Relaxed structures from a DFT study of SiH3SiH2 adsorbed on Si-terminated tetragonal WSi2(112) precovered with 16.9 F per nm²

They can include metastable forms and reference structures, such as a clean host or a free molecule. Learned potentials proposed many of the starting structures, and made any amorphous part.

A slab (F21H5Si62W24), relaxed in rev-vdW-DF2 with the first 48 atoms held:
112
Lattice="12.8777 0 0 -3.2607 9.6582 0 0 0 27.5" pbc="T T F"
Si 3.079 3.092 6
Si 9.518 3.092 6
Si -0.154 6.311 6
Si 6.285 6.311 6
Si 3.051 9.531 6
Si 9.49 9.531 6
Si 5.51 2.3 6.67
Si 11.949 2.3 6.67
Si 2.276 5.519 6.67
Si 8.715 5.519 6.67
Si -0.957 8.739 6.67
Si 5.482 8.739 6.67
W 1.479 1.485 7.322
W 7.918 1.485 7.322
W 4.685 4.705 7.322
W 11.124 4.705 7.322
W 1.451 7.924 7.322
W 7.89 7.924 7.322
Si 3.887 0.671 7.973
Si 10.326 0.671 7.973
Si 0.654 3.89 7.973
Si 7.093 3.89 7.973
Si 3.86 7.109 7.973
Si 10.299 7.109 7.973
Si 3.085 3.098 8.643
Si 9.524 3.098 8.643
Si -0.148 6.317 8.643
Si 6.29 6.317 8.643
Si 3.057 9.537 8.643
Si 9.496 9.537 8.643
W 5.493 2.283 9.294
W 11.932 2.283 9.294
W 2.26 5.503 9.294
W 8.699 5.503 9.294
W -0.973 8.722 9.294
W 5.465 8.722 9.294
Si 1.462 1.468 9.946
Si 7.901 1.468 9.946
Si 4.668 4.688 9.946
Si 11.107 4.688 9.946
Si 1.435 7.907 9.946
Si 7.874 7.907 9.946
Si 3.893 0.676 10.616
Si 10.332 0.676 10.616
Si 0.66 3.896 10.616
Si 7.099 3.896 10.616
Si 3.866 7.115 10.616
Si 10.304 7.115 10.616
W 3.067 3.074 11.225
W -0.175 6.305 11.226
W 6.264 6.281 11.241
W 3.038 9.508 11.229
W 9.494 3.078 11.259
W 9.482 9.519 11.263
Si 5.497 2.207 12.008
Si 11.908 2.273 12.044
Si 2.189 5.515 11.964
Si 5.423 8.662 12.044
Si 8.649 5.452 12.056
Si -1 8.717 12.071
Si 7.906 1.457 12.475
Si 4.646 4.639 12.49
Si 11.133 4.726 12.518
Si 1.448 7.927 12.455
Si 7.88 7.901 12.476
Si 1.514 1.511 12.55
W 0.665 3.94 13.13
W 10.353 0.707 13.224
W 3.839 7.066 13.222
W 10.316 7.136 13.23
W 3.975 0.68 13.258
W 7.064 3.896 13.261
Si 3.009 3.047 13.763
Si 8.897 2.538 14.328
Si 8.913 9.013 14.297
Si -0.548 5.825 14.356
Si 2.407 8.812 14.441
Si 5.47 5.645 14.463
Si 2.45 5.28 14.668
F 0.442 7.057 14.912
Si 11.383 2.07 15.039
F -0.033 2.863 15.035
Si 4.84 8.35 15.038
F 6.233 9.252 15.016
F 7.162 0.157 15.121
F 0.745 0.332 15.127
F 6.035 2.899 15.107
Si 8.017 5.236 15.11
F 9.452 6.062 15.053
Si -1.565 8.472 15.072
F 10.432 3.506 15.164
F -0.24 9.472 15.156
F 7.06 6.644 15.297
Si 4.819 1.808 15.45
F 8.534 2.109 15.848
F 8.536 8.577 15.818
F -0.956 5.349 15.858
F 5.176 5.164 15.98
F 2.085 8.408 15.975
F 3.62 2.538 16.263
F 11.36 1.598 16.554
F 8.056 4.734 16.614
F 4.866 7.931 16.571
F -1.681 8.048 16.594
F 5.497 1.14 16.732
Si 2.149 5.064 17.055
H 1.167 3.94 17.151
H 3.446 4.603 17.62
H 0.286 7.585 17.989
Si 1.505 6.863 18.424
H 2.655 7.79 18.602
H 1.233 6.168 19.721

A slab (F21H5Si62W24), relaxed in rev-vdW-DF2 with the first 48 atoms held:
112
Lattice="12.8777 0 0 -3.2607 9.6582 0 0 0 27.5" pbc="T T F"
Si 3.079 3.092 6
Si 9.518 3.092 6
Si -0.154 6.311 6
Si 6.285 6.311 6
Si 3.051 9.531 6
Si 9.49 9.531 6
Si 5.51 2.3 6.67
Si 11.949 2.3 6.67
Si 2.276 5.519 6.67
Si 8.715 5.519 6.67
Si -0.957 8.739 6.67
Si 5.482 8.739 6.67
W 1.479 1.485 7.322
W 7.918 1.485 7.322
W 4.685 4.705 7.322
W 11.124 4.705 7.322
W 1.451 7.924 7.322
W 7.89 7.924 7.322
Si 3.887 0.671 7.973
Si 10.326 0.671 7.973
Si 0.654 3.89 7.973
Si 7.093 3.89 7.973
Si 3.86 7.109 7.973
Si 10.299 7.109 7.973
Si 3.085 3.098 8.643
Si 9.524 3.098 8.643
Si -0.148 6.317 8.643
Si 6.29 6.317 8.643
Si 3.057 9.537 8.643
Si 9.496 9.537 8.643
W 5.493 2.283 9.294
W 11.932 2.283 9.294
W 2.26 5.503 9.294
W 8.699 5.503 9.294
W -0.973 8.722 9.294
W 5.465 8.722 9.294
Si 1.462 1.468 9.946
Si 7.901 1.468 9.946
Si 4.668 4.688 9.946
Si 11.107 4.688 9.946
Si 1.435 7.907 9.946
Si 7.874 7.907 9.946
Si 3.893 0.676 10.616
Si 10.332 0.676 10.616
Si 0.66 3.896 10.616
Si 7.099 3.896 10.616
Si 3.866 7.115 10.616
Si 10.304 7.115 10.616
W 3.067 3.074 11.225
W -0.175 6.305 11.226
W 6.264 6.281 11.24
W 3.038 9.508 11.23
W 9.494 3.078 11.259
W 9.482 9.518 11.263
Si 5.497 2.207 12.007
Si 11.908 2.273 12.044
Si 2.189 5.515 11.964
Si 5.423 8.662 12.044
Si 8.649 5.453 12.055
Si -1 8.717 12.071
Si 7.906 1.457 12.475
Si 4.646 4.639 12.49
Si 11.133 4.726 12.518
Si 1.448 7.927 12.455
Si 7.88 7.901 12.477
Si 1.513 1.511 12.55
W 0.664 3.939 13.13
W 10.353 0.707 13.224
W 3.839 7.066 13.222
W 10.316 7.136 13.229
W 3.975 0.68 13.257
W 7.064 3.896 13.261
Si 3.009 3.047 13.763
Si 8.897 2.539 14.327
Si 8.915 9.014 14.297
Si -0.548 5.824 14.356
Si 2.407 8.812 14.441
Si 5.471 5.645 14.463
Si 2.45 5.278 14.668
F 0.439 7.059 14.914
Si 11.383 2.069 15.039
F -0.033 2.863 15.036
Si 4.84 8.35 15.038
F 6.233 9.253 15.016
F 7.162 0.157 15.12
F 0.744 0.331 15.124
F 6.034 2.9 15.106
Si 8.017 5.236 15.11
F 9.452 6.062 15.053
Si -1.564 8.47 15.071
F 10.431 3.506 15.164
F -0.24 9.473 15.155
F 7.06 6.645 15.296
Si 4.819 1.807 15.449
F 8.533 2.11 15.848
F 8.536 8.578 15.817
F -0.957 5.349 15.858
F 5.177 5.165 15.98
F 2.083 8.409 15.974
F 3.619 2.537 16.262
F 11.359 1.599 16.555
F 8.056 4.735 16.614
F 4.866 7.933 16.571
F -1.682 8.049 16.593
F 5.497 1.141 16.732
Si 2.148 5.06 17.055
H 1.17 3.933 17.152
H 3.446 4.601 17.621
H 0.289 7.586 17.984
Si 1.503 6.857 18.424
H 2.655 7.78 18.607
H 1.223 6.162 19.719

A slab (F21H5Si62W24), relaxed in rev-vdW-DF2 with the first 48 atoms held:
112
Lattice="12.8777 0 0 -3.2607 9.6582 0 0 0 27.5" pbc="T T F"
Si 3.079 3.092 6
Si 9.518 3.092 6
Si -0.154 6.311 6
Si 6.285 6.311 6
Si 3.051 9.531 6
Si 9.49 9.531 6
Si 5.51 2.3 6.67
Si 11.949 2.3 6.67
Si 2.276 5.519 6.67
Si 8.715 5.519 6.67
Si -0.957 8.739 6.67
Si 5.482 8.739 6.67
W 1.479 1.485 7.322
W 7.918 1.485 7.322
W 4.685 4.705 7.322
W 11.124 4.705 7.322
W 1.451 7.924 7.322
W 7.89 7.924 7.322
Si 3.887 0.671 7.973
Si 10.326 0.671 7.973
Si 0.654 3.89 7.973
Si 7.093 3.89 7.973
Si 3.86 7.109 7.973
Si 10.299 7.109 7.973
Si 3.085 3.098 8.643
Si 9.524 3.098 8.643
Si -0.148 6.317 8.643
Si 6.29 6.317 8.643
Si 3.057 9.537 8.643
Si 9.496 9.537 8.643
W 5.493 2.283 9.294
W 11.932 2.283 9.294
W 2.26 5.503 9.294
W 8.699 5.503 9.294
W -0.973 8.722 9.294
W 5.465 8.722 9.294
Si 1.462 1.468 9.946
Si 7.901 1.468 9.946
Si 4.668 4.688 9.946
Si 11.107 4.688 9.946
Si 1.435 7.907 9.946
Si 7.874 7.907 9.946
Si 3.893 0.676 10.616
Si 10.332 0.676 10.616
Si 0.66 3.896 10.616
Si 7.099 3.896 10.616
Si 3.866 7.115 10.616
Si 10.304 7.115 10.616
W 3.064 3.077 11.236
W -0.164 6.295 11.228
W 3.033 9.51 11.24
W 9.475 9.518 11.235
W 9.501 3.078 11.254
W 6.266 6.291 11.253
Si -1.011 8.688 11.942
Si 5.444 2.232 12.045
Si 11.896 2.271 12.046
Si 2.217 5.46 12.01
Si 8.665 5.483 12.052
Si 5.417 8.67 12.061
Si 1.446 7.917 12.432
Si 1.469 1.49 12.452
Si 7.912 1.468 12.475
Si 4.677 4.686 12.464
Si 11.14 4.711 12.503
Si 7.905 7.929 12.503
W 3.863 0.627 13.239
W 10.368 0.689 13.235
W 0.708 3.908 13.196
W 7.096 3.922 13.244
W 10.364 7.14 13.188
W 3.811 7.085 13.261
Si 8.924 2.561 14.316
Si -0.603 5.854 14.32
Si 9.043 9.019 14.34
Si 2.468 2.531 14.371
Si 5.525 5.713 14.438
Si 2.265 8.851 14.485
Si -1.085 8.856 14.586
Si 2.187 5.576 14.737
F 0.711 0.422 14.96
F 6.256 2.768 15.025
F 9.496 6.133 15.042
F 0.706 6.838 14.993
F 6.214 9.25 15.023
Si 4.846 1.887 15.08
Si 11.341 2.047 15.067
F -0.164 2.972 15.068
F 3.963 3.422 15.127
F 10.373 3.518 15.137
Si 8.066 5.296 15.069
Si 4.774 8.413 15.076
F 7.114 0.209 15.199
F 7.115 6.723 15.195
F 8.564 2.11 15.835
F -1.029 5.432 15.829
F 2.078 2.194 15.914
F 8.664 8.578 15.85
F 5.296 5.292 15.986
F 1.993 8.569 16.057
F -0.925 8.589 16.161
F 4.846 1.55 16.629
F 11.317 1.616 16.59
F 8.082 4.808 16.578
F 4.824 7.982 16.606
Si 2.156 5.155 17.122
H 0.982 4.242 17.266
H 3.386 4.401 17.489
H 0.522 7.651 18.278
Si 1.802 6.961 18.587
H 2.944 7.911 18.623
H 1.69 6.274 19.912

A slab (F21Si60W24), relaxed in rev-vdW-DF2 with the first 48 atoms held:
105
Lattice="12.8777 0 0 -3.2607 9.6582 0 0 0 27.5" pbc="T T F"
Si 3.079 3.092 6
Si 9.518 3.092 6
Si -0.154 6.311 6
Si 6.285 6.311 6
Si 3.051 9.531 6
Si 9.49 9.531 6
Si 5.51 2.3 6.67
Si 11.949 2.3 6.67
Si 2.276 5.519 6.67
Si 8.715 5.519 6.67
Si -0.957 8.739 6.67
Si 5.482 8.739 6.67
W 1.479 1.485 7.322
W 7.918 1.485 7.322
W 4.685 4.705 7.322
W 11.124 4.705 7.322
W 1.451 7.924 7.322
W 7.89 7.924 7.322
Si 3.887 0.671 7.973
Si 10.326 0.671 7.973
Si 0.654 3.89 7.973
Si 7.093 3.89 7.973
Si 3.86 7.109 7.973
Si 10.299 7.109 7.973
Si 3.085 3.098 8.643
Si 9.524 3.098 8.643
Si -0.148 6.317 8.643
Si 6.29 6.317 8.643
Si 3.057 9.537 8.643
Si 9.496 9.537 8.643
W 5.493 2.283 9.294
W 11.932 2.283 9.294
W 2.26 5.503 9.294
W 8.699 5.503 9.294
W -0.973 8.722 9.294
W 5.465 8.722 9.294
Si 1.462 1.468 9.946
Si 7.901 1.468 9.946
Si 4.668 4.688 9.946
Si 11.107 4.688 9.946
Si 1.435 7.907 9.946
Si 7.874 7.907 9.946
Si 3.893 0.676 10.616
Si 10.332 0.676 10.616
Si 0.66 3.896 10.616
Si 7.099 3.896 10.616
Si 3.866 7.115 10.616
Si 10.304 7.115 10.616
W 3.064 3.075 11.238
W -0.163 6.294 11.242
W 9.476 9.52 11.239
W 9.507 3.084 11.274
W 6.261 6.292 11.256
W 3.024 9.503 11.252
Si 2.251 5.457 11.899
Si -1.024 8.704 11.926
Si 11.91 2.259 12.029
Si 8.648 5.495 12.046
Si 5.444 2.218 12.053
Si 5.418 8.675 12.056
Si 1.481 1.492 12.469
Si 7.901 1.462 12.484
Si 4.69 4.665 12.465
Si 11.14 4.713 12.52
Si 1.409 7.89 12.455
Si 7.894 7.94 12.515
W 10.364 0.705 13.244
W 0.758 3.919 13.189
W 7.094 3.923 13.248
W 10.346 7.162 13.178
W 3.856 0.616 13.257
W 3.807 7.077 13.261
Si -0.508 5.964 14.131
Si 8.914 2.555 14.308
Si 2.472 2.511 14.434
Si 5.524 5.704 14.448
Si 9.031 9.035 14.359
Si 2.243 5.534 14.5
Si 2.187 8.741 14.526
Si -1.067 8.83 14.575
F 0.684 0.435 14.95
F 6.257 2.751 15.038
F -0.162 3.04 15.04
F 9.537 6.114 15.04
F 6.145 9.273 15.03
Si 4.862 1.85 15.101
Si 11.341 2.101 15.078
Si 8.087 5.295 15.07
Si 4.738 8.384 15.132
F 3.954 3.365 15.227
F 10.408 3.564 15.204
F 7.131 6.714 15.197
F 6.991 0.091 15.41
F -0.596 5.812 15.745
F 8.565 2.094 15.826
F 8.647 8.581 15.861
F 2.016 2.206 15.956
F 5.291 5.266 15.983
F 1.758 8.225 15.991
F 2.246 5.395 16.097
F -0.947 8.573 16.149
F 4.88 1.438 16.63
F 11.371 1.634 16.589
F 8.104 4.803 16.576
F 4.865 7.883 16.631
